Computed values

Ca4GaP (space group P4/mmm) | DFT-HSE06 | bulk modulus B_0: 35 GPa
CaMgPO4F (space group C2/c), neutral Mg vacancy, 48-atom cell | DFT-r2SCAN | M_tot per cell: 2 μB | maximum atom-resolved spin moment: 0.319 μB
Mg3CdZn2S6 (space group Cm), Bi substituting for Mg (site 1 of 3), 1 in 9 | DFT (LDA) (remark: doubtful: it includes the strain energy of another functional's geometry) | energy of substitution: 4.17 eV
monoclinic ordered MgZnSn0.5Si0.5O4 (space group C2/m, monoclinic) | rigid-ion Morse (force field) | shear sound speed (polycrystalline): 3.639 km s⁻¹ | Θ_D (elastic): 549.9 K
monoclinic TaMo2Si6 (space group C2/m, monoclinic), (100) slab, 11.8 Å thick film | BEEF-vdW | electron work function: 5.05 eV
rhombohedral AuCuF6 (space group R-3, rhombohedral) | N12 | calculated E_gap: 0.16 eV
S (space group P32), Li substituting for S (site 2 of 2), 1 in 27 | DFT (LDA) | M_tot per cell: 0.962 μB | maximum atom-resolved spin moment: 0.158 μB
monoclinic CuI2Br (space group P21/m, monoclinic) | r2SCAN+D3(BJ)-ATM | formation enthalpy: -0.43 eV/atom
hexagonal strontium nickelate (space group P63/mmc, hexagonal) | TM | average volume per atom: 11.8 Å³/atom
Ni2AgSi, (110) slab, ~8 Å thick, indexed on the ordered crystal's axes, outermost Ag replaced by Au | DFT-HSE06 | calculated E_gap: 0.00 eV
rhombohedral ordered BaS0.25Se0.75 (space group R-3m, rhombohedral) | PET-MAD-S 1.6 (machine-learned potential) | lowest ω_opt(Γ) (< 0 if imaginary): 48.65 cm^-1
hexagonal CsSnBi (space group P63mc, hexagonal), (11-20) slab, 9.2 Å thick film | DFT-HSE06 | calculated direct gap E_g,dir: 0.838 eV